Simulation summary

B2GP-PLYP-D3(BJ)//ωB97X-D3(BJ) run on the gas-phase dissociative electron attachment e⁻ + Ru(acac)2(CO)2 → Ru(acac)2(CO)⁻ + CO, acac: acetylacetonato (remark: not checked against measurements) finished: minimum energy thermochemically required for the reaction at 0 K = 0.61 eV